Simulation summary

crystal, symmetry, method, V/N [Å3/atom]
BaMgTiS4, I-4, DFT (PBE), 27.5
RhP₂, "Pnnm, orthorhombic", r2SCAN meta-GGA, 15.2
YAlH6, R-3m, r2SCAN meta-GGA, 8.4
Mg(O₂)₂, "I4/mmm, tetragonal", r²SCAN+rVV10, 9.9